Calculated properties

According to r2SCAN+rVV10 shifted to the HSE06 gap, PtC10N2H10Cl2 [P-1] has a refractive index at 589 nm (at 37° from b) of 1.71, a refractive index at 589 nm (at 37° from c) of 1.99 and a refractive index at 589 nm (at 52° from a) of 2.06.